Within r2SCAN, P-4m2 InAlP2 with 3.4×10²⁰ Si atoms/cm³ occupying 3.12% of the In positions (non-SOC calculation, ordered alloy host at its undoped r2SCAN lattice constants, periodic neutral impurity array) (remark: not checked against measurements) is found to have a dopant-induced shift of the lowest CBM sublevel of -0.068 eV, a lowest-sublevel spectral weight of the split conduction band minimum (CBM) of 91 %, a conduction band edge shift ΔE_c on doping (second-lowest split level) of 0.491 eV and a spectral weight carried by the second-lowest level arising from the conduction-band-edge splitting of 7 %.

o-Hf0.5Zr0.5O2 (Pca2₁, polar) ((011) epitaxial film, biaxial strain of -1%, alloy modelled by one Hf16Zr16O64 SQS, spatially uniform switching where the spacer layers turn polar and the polar layers turn into spacers) was studied in r2SCAN+rVV10, where its average volume per cation in the transition-state structure equals 33.31 Å3 and its computed band-gap energy (at the transition state) equals 4.87 eV.

the surface reaction NbI5* → NbI4* + I* on silicon-terminated NbSi2(10-12) precovered with 3.3 N(CH3)2/nm² (cell cross-section 1.53 nm^2) was studied in optB88-vdW//rev-vdW-DF2 (remark: the same calculation in rev-vdW-DF2 missed its lab check on clean surfaces' barriers; the barrier may be too high, as the path starts above the reactants' lowest state; the saddle has no imaginary mode on a rigid slab; the surface itself rearranges; the layer rearranges into a higher form than its reference, and a lower one may exist; the search may have missed a lower arrangement of the layer), where its activation energy from the adsorbed reactant equals 0.94 eV, its transition-state energy relative to the gas-phase reactant equals -1.63 eV and its E_TS(covered) − E_TS(clean), both relative to the gas phase equals 1.61 eV.

the product complex for the gas-phase ligand-exchange reaction MoBr4 + SiH2I2 → MoBr3I + SiH2BrI (2S+1 = 3) was studied in PBE0-D3(BJ)//ωB97X-D3(BJ) (remark: not checked against measurements), where its 298 K enthalpy referenced to the isolated reactants equals -23.3 kJ/mol.

Within transition-state theory with Eckart tunneling on PBE0-D3(BJ)//ωB97X-D3(BJ), the gas-phase ligand exchange HfF4 + BBr3 → HfBrF3 + BBr2F (remark: not checked against measurements; part of the path wasn't followed, so the barrier may be higher; overstated, as the saddle lies below the reactants) is found to have a log₁₀ of the rate coefficient in cm³ molecule⁻¹ s⁻¹ at 100 °C in the high-pressure limit of -13.8, a log₁₀ of the rate coefficient in cm³ molecule⁻¹ s⁻¹ at 200 °C in the high-pressure limit of -13.9, a log₁₀ of the rate coefficient in cm³ molecule⁻¹ s⁻¹ at 300 °C in the high-pressure limit of -13.9 and a log₁₀ of the rate coefficient in cm³ molecule⁻¹ s⁻¹ at 400 °C in the high-pressure limit of -13.9.

Within r2SCAN+rVV10 with HSE06 band edges, As in an interstitial position (As_i) in galena (PbS) (remark: a lower state may be missing; a further charge may be stable; this method missed its lab check) is found to have a lowest thermodynamically stable charge state of -1 e.

Within r2SCAN, vacancy-assisted Pd migration in TiC in Fm-3m, #225 (substituting for C, as a complex with a vacant C site) (remark: this method missed its lab check) is found to have an E_a for diffusion at constant c_v of 2.66 eV.

Ag at the (10-13)[1-210] symmetric tilt grain boundary in hcp Ru (1.5 solute atoms per nm²) was studied in RPBE (remark: the same calculation in r2SCAN missed its lab check), where its E_seg at the most stable site (reference: most stable site in bulk Ru, negative = bound) equals -0.71 eV.

Within HSE06 on r2SCAN geometries, an O atom (bonded to 1 In and 3 Zn; 2.69 Å from the defect) at interstitial H (charge -1; as H on metal; nearest metals Zn at 1.6 Å, In at 1.9 Å, Zn at 2.2 Å, Zn at 3.1 Å and In at 3.2 Å) in amorphous indium-zinc oxide (1:5 In:Zn) (remark: such values missed their lab check; a learned potential made the glass; usually not the lowest form at this charge; includes a lasting rearrangement of the glass) is found to have a ¹⁷O quadrupolar coupling constant C_Q of -2.36 MHz.

Within PBEsol, the band of the bend of OH bonded to Si (mixed with the motion of the slab's own bonds; the lower in wavenumber of 2 such; one mode per cell) at the reacting site before the step O-H* + SiHCl3 → O-SiHCl2* + HCl on amorphous SiO2 with 4.1 OH per nm² (1.5 nm² cell) (remark: not checked against measurements; one small patch, and a learned potential made the glass; less sure, as it couples to atoms that were held) is found to have a per-cell infrared absorption intensity for light polarized normal to the surface of 21 km/mol.

Within r2SCAN+rVV10 + spin-orbit coupling, Al/β-antimonene (adatom on a free-standing monolayer) (remark: such values missed their lab check) is found to have an ε(+/0) − E_v of -0.35 eV, a donor ionization energy (+/0) of 1.58 eV, an ε(+1/0) − E_vac of -5.15 eV, an acceptor ionization energy (0/-) of 0.89 eV, an E_c − ε(0/-) of 0.35 eV and an ε(0/-1) − E_vac of -3.92 eV.

Within rev-vdW-DF2, HCO adsorbed on Ni-terminated δ-Ni2Si(100) (axes b < a < c) precovered with 15.3 Si per nm² (1.05 nm² cell) is found to have a d_min(C–Si), adsorbate C to surface Si of 1.95 Å, a d_min(O–Si), adsorbate O to surface Si of 1.68 Å, a r(C–H) within the adsorbate of 1.11 Å and a r(C–O) within the adsorbate of 1.43 Å.

Within transition-state theory with Eckart tunneling on ωB97M-V//ωB97X-D3(BJ), the gas-phase reaction SiH(CH3)(NH2)2 + NH3 → SiH(NH2)3 + CH4 (remark: this method missed its lab check on rates) is found to have a log₁₀ of the rate coefficient in cm³ molecule⁻¹ s⁻¹ at 100 °C in the high-pressure limit of -37.6, a log₁₀ of the rate coefficient in cm³ molecule⁻¹ s⁻¹ at 200 °C in the high-pressure limit of -32.9, a log₁₀ of the rate coefficient in cm³ molecule⁻¹ s⁻¹ at 300 °C in the high-pressure limit of -29.7 and a log₁₀ of the rate coefficient in cm³ molecule⁻¹ s⁻¹ at 400 °C in the high-pressure limit of -27.4.

the gas-phase reaction SnCl4 + PH3 → Sn(PH2)Cl3 + HCl was studied in CCSD(T)//ωB97X-D3(BJ) (remark: the same calculation in ωB97M-V missed its lab check on activation energies; its basis overbinds saddles with such heavy atoms, so the barrier is probably too low), where its enthalpy of the singlet transition state relative to the separated reactants at 298 K equals 122.4 kJ/mol.

Within PBEsol on HSE06 geometries, Co in an interstitial position (Co_i) in alpha-Al2O3 in R-3c, #167 (charge +1, spin 1, about S6 symmetry, nucleus: Co with 6 O at 2.05 Å and 2 Al at 2.18 Å, part of the defect and with the most spin) is found to have a Voronoi spin population of the atom of 1.749 electrons.

Within HSE06 on r2SCAN+rVV10 geometries, antipolar Pbca-Hf0.5Zr0.5O2 with 6.25% of the host cations replaced by scandium and 6.25% by phosphorus (0 GPa, Hf14Zr14Sc2P2O64 quasirandom supercell, single configuration) (remark: not checked against measurements) is found to have an energy of the highest filled state with respect to the polar Pca2_1 phase's, with the anions as the alignment reference of 0.18 eV and a ΔE_C relative to the polar Pca21 phase (aligned at the anions) of -0.13 eV.

Within r2SCAN, niobium impurity at the CSL Σ5 (210)[001] symmetric tilt boundary in fcc copper (0.86 nm² per solute atom) (remark: this method missed its lab check) is found to have a minimum segregation energy over all sites, relative to a substitutional site in bulk Cu (negative if bound) of -0.67 eV.

Within HSE06 on r2SCAN geometries, an O atom (bonded to 3 In; 3.17 Å from the defect) at an O vacancy (charge 0; the missing O was bonded to 2 In and 2 Zn; nearest metals Zn at 1.4 Å, Zn at 1.5 Å, In at 2.4 Å, In at 2.6 Å and Zn at 3.6 Å) in amorphous InGaZnO_x (In/Ga/Zn molar ratio 3/1/1) (remark: such values missed their lab check; a learned potential made the glass) is found to have a ¹⁷O quadrupolar coupling constant C_Q of 5.40 MHz.

Mg diffusion along the coincidence interface of Cu(111) with Ti(0001) (matched at 4:3 surface cells, rotated by 30°, Ti strained by -0.6% and -0.6%) was studied in PBEsol (remark: the same calculation in r2SCAN missed its lab check; an idealized interface), where its segregation energy, E_seg, with respect to the most stable bulk site in Cu (negative for attraction) equals -0.03 eV.

An O atom (bonded to 3 In and 1 Ga; 3.40 Å from the defect) at an O vacancy with one H 2.9 Å away (charge -1; as H on metal; the missing O was bonded to 3 In; the metals nearest to the vacant site are In at 1.9 Å, In at 1.9 Å, In at 2.0 Å, Zn at 2.9 Å and Ga at 3.5 Å) in a-InGaZnO4 obtained at a quenching rate of 3 K ps⁻¹ was studied in r2SCAN (remark: not checked against measurements; a learned potential made the glass; metals trap two of the electrons, and in HSE06 such forms are almost never as stable as charge +1; includes a lasting rearrangement of the glass; without the cell's charged background, about 0.2 eV higher per unit of positive charge; with the core hole its sign may differ), where its initial-state ΔBE(O 1s) vs. the O mean in the defect-free film equals 0.88 eV and its change in the atom's initial-state O 1s binding energy on introducing the defect equals 0.03 eV.

The reaction Si-C + HCl → Si-Cl + H-C of one molecule with one Si-C bond in hydrogenated amorphous silicon carbide (SiC:H) with 42% H (modelled as Si40C44H60) (at one 1.88 Å bond picked for a low transition state, with the attacked Si bonded to 3 C and 1 Si, and the leaving C to 2 H and 2 Si at angles of 111°, 111° and 112° to the bond) was studied in PBE0-D3(BJ) on r2SCAN+rVV10 geometries (remark: the glass is a bond-switching model), where its computed supercell bandgap at the Γ point prior to insertion of the molecule equals 4.32 eV, its computed reactant-state energy gap of the cell at the Gamma point (molecule alongside) equals 4.34 eV, its computed supercell bandgap at the Γ point in the transition state equals 4.17 eV and its computed E_g(Γ) of the product cell equals 4.31 eV.

The etch step (*Si)2SiF2 + Br2(g) → (*Si)SiBrF2 + *SiBr (Br2 breaking the Si-Si back bond; once the site has reacted with 1 F2) on Si(100)-(2×1), with one F on each dimer atom (1.18 nm² cell) was studied in r2SCAN+rVV10 (remark: not checked against measurements), where its energy change on adsorption of the intact reactant (negative if bound) equals -0.27 eV, its product energy minus the sum of the isolated reactant energies equals -1.43 eV and its reaction energy from separated reactants to product at the most favorable site found equals -1.58 eV.

A Nb–N defect pair (Nb_Hf–N_i) in monoclinic HfO2 (charge 0, on the O site with 3 Hf at 2.04 to 2.14 Å, atom: Nb with 7 O at 1.98 to 2.31 Å and 1 N at 2.02 Å, part of the defect) was studied in HSE06 ΔSCF on r2SCAN geometries (remark: such values missed their lab check, which had only other elements), where its Nb 3d XPS chemical shift vs. Nb on the Hf site (q = +1) equals -0.93 eV.

An ordered monolayer of the phosphonic acid C8H19O3P (R-PO(OH)2 → RPO3H* + H*, R = octyl, H* on a surface anion) on bare monoclinic ZrO2(001) (2.48 molecules per nm², 2 per cell) was studied in BEEF-vdW on rev-vdW-DF2 geometries (remark: this kind of calculation missed its lab check; such changes were mostly too negative; the surface may rebuild to a lower form; protons moved, so the layer isn't quite the equation's product; includes a rearrangement of the surface), where its surface-dipole contribution to the work function change on coating (vacuum-level step, no band bending) equals -1.63 eV.

Within HSE06+D3(BJ), an O vacancy near the a-HfO2/monolayer-WS2 interface (layer: amorphous HfO2, distance from interface 2: 5.1 Å, bonded atoms: 3 Hf) (remark: one site in one model; one charge is only metastable; this method missed its lab check) is found to have an energy separation from the monolayer WS2 VBM up to the (+1/0) transition level of 2.35 eV, a (+1/0) transition level below the conduction band minimum of monolayer WS2 of -0.28 eV, a (+1/0) charge transition level above the a-HfO2 VBM of 3.66 eV and a trap depth below the conduction band of amorphous HfO2, +1/0 transition of 1.89 eV.

Within r2SCAN+rVV10, an isolated Ge adatom on the bare GaAs(110) surface (remark: not checked against measurements) is found to have an adsorption energy relative to the free atom (negative = bound) of -2.674 eV.

Within r2SCAN with semicore states, the 102 O atoms in amorphous InGaZnO_x (In/Ga/Zn molar ratio 2/3/1) (sample 5, generated by quenching, no defect introduced) (remark: such values missed their lab check; a learned potential made the glass) is found to have an overall mean magnitude of the ¹⁷O NMR quadrupolar coupling C_Q of 3.96 MHz, a magnitude of the ¹⁷O quadrupole coupling constant C_Q averaged over the 59 atoms with 3 metal nearest neighbors of 4.89 MHz and a magnitude of the ¹⁷O quadrupole coupling constant C_Q averaged over the 41 atoms with 4 metal nearest neighbors of 2.57 MHz.

Within r2SCAN+rVV10, an isolated Ti adatom on Al(111) under 3% biaxial compressive strain (remark: this method missed its lab check on metal adatoms; functionals disagree on its spin) is found to have an adsorption energy relative to the free atom (negative = bound) of -2.779 eV.

Within r2SCAN, heavily doped GaSb (F-43m) with 1.56% substitution of Sb by Se ([Se] = 2.7×10²⁰ cm⁻³) (periodically arranged neutral impurities, cell dimensions from r2SCAN+rVV10 for the undoped crystal, no spin-orbit interaction) (remark: not checked against measurements) is found to have a VBM shift upon doping, with host-core alignment of -0.037 eV, a retained spectral weight at the valence band maximum (VBM) of 98 %, a Se character of the VBM of 0.5 %, a CBM shift upon doping, with host-core alignment of -0.240 eV, a remaining spectral weight at the bottom of the conduction band of 50 % and a Se contribution to the conduction band minimum of 3.9 %.

Within r2SCAN+rVV10, the reaction Ni(tfac)* → Ni(tfac)(g) (tfac = trifluoroacetylacetonate) at the added Ni atom (originally bonded to 3 Ni) on Ni(111) with an adatom (1.30 nm² cell) (remark: not checked against measurements) is found to have a desorption energy (E_des) of the etch product of 3.31 eV.

initially clean rutile SnO2(110) with 0.8 adsorbed HBr molecules per nm² (1.29 nm^2 surface supercell) was studied in r2SCAN+rVV10 (remark: from a provisional projection; sensitive to the slab's thickness), where its back-bond strength as mean ICOHP before modification, Sn–O bonds that stay intact at surface Sn bonding to 1 added Br equals -5.00 eV and its mean ICOHP of remaining tin–oxygen back bonds after the modification at surface Sn attached to 1 added Br equals -4.34 eV.

polar orthorhombic (Pca21) HfO2 with La on 9.38% of the cation sites and V on 9.38% of the cation sites (stress-free, one quasi-random Hf26La3V3O64 cell, single domain, axis 1 the long one and 3 along the polarization as counted from fluorite) was studied in PBEsol (remark: not checked against measurements; the polar phase is strongly distorted), where its elastic constant C44 equals 62 GPa, its elastic constant C55 equals 30 GPa and its elastic constant C66 equals 65 GPa.